Within HSE06+D3, Hf4S9SeZr (space group #156) is found to have a me* of 0.73 m₀.
Within DFT-r2SCAN, MoWO6 (space group P4mm) (-0.8% uniaxial strain along [110]) is found to have an a-axis lattice constant of 5.273 Å, a c lattice constant of 4.032 Å, a density ρ of 5.566 g/cm³, a nearest-neighbor distance averaged over all atoms of 1.807 Å, a shortest Mo–neighbor distance in the first coordination shell of 1.706 Å and a largest Mo–ligand distance in the first coordination shell of 1.899 Å.